When trigonal Zr<sub>3</sub>Te<sub>2</sub>S<sub>4</sub> [P-3m1] is calculated with r2SCAN, the average volume per atom is 26.5 A^3/atom. We ran r2SCAN+rVV10 on rhombohedral germanium diiodide [R-3m] and found that its E<sub>f</sub> is -0.30 eV per atom. Experiment gives GeI2 (P-3m1) a formation enthalpy of -92 kJ/mol (298 K). We ran HSE06 on cubic cobalt gallate [Fd-3m] and found that its computed band-gap energy is 3.57 eV. When CoGa2O4 (Fd-3m) is measured, the optical gap is 3.55 eV (spinel, single crystal, pseudo-direct, optical absorption). We ran r2SCAN+rVV10 on hexagonal Th<sub>5</sub>Sn<sub>3</sub> [P6<sub>3</sub>/mcm] and found that its crystal elongation from the Wulff construction is 1, its ECS flatness is 1.11, its percentage of total facet area from the dominant form in the equilibrium morphology is 31 %, its mean surface energy of the equilibrium morphology is 1.406 J/m^2, its ΔE<sub>f</sub> (5 nm particle) is -0.235 eV per atom and its sphericity of the equilibrium crystal shape is 0.98. When tetragonal Sr<sub>2</sub>MgTeO<sub>6</sub> is calculated with r2SCAN+rVV10, the magnetization M is 0.00 μB per atom. When Sc4SbTe4 [C2/m] is calculated with r2SCAN+rVV10, the E<sub>f</sub> is -1.37 eV per atom. When a neutral vacancy on the oxygen sublattice (v<sub>O</sub>) in alpha-zinc pyrovanadate (O-rich) is calculated with r2SCANh, the formation energy E<sub>f</sub> is 3.66 eV. When trigonal CaMg<sub>6</sub>Zn<sub>2</sub> [P-31m] is calculated with r2SCAN, the D<sub>calc</sub> is 2.68 g cm⁻³, the formation energy ΔE<sub>cp</sub> relative to the most competing phases is 113 meV/atom, the energy of cohesion is 1.70 eV per atom and the electronic DOS g(E<sub>F</sub>) is 0.44 per eV per atom.